{"formula": "Pd on Pd(100), at 380 K and 0.2 ML/s", "xc": "PBE", "terrace migration energy Em [eV]": 0.730, "activation barrier for downward interlayer transport [eV]": 0.856}